| compound | space group | theory | remark | energy of mixing from BaScAuTe3 and BaLuAuTe3 in the Cmcm structure [meV/atom] |
|---|---|---|---|---|
| Ba2LuScAu2Te6 | C2/m | optPBE-vdW | doubtful: the cell and its end members may not have kept one structure | -0.186 |